According to DFT (r2SCAN), Li3LaCe2S6 (C2/m) has an effective hole mass parallel to b of 26 m₀ and a m*h,a of 27 m₀.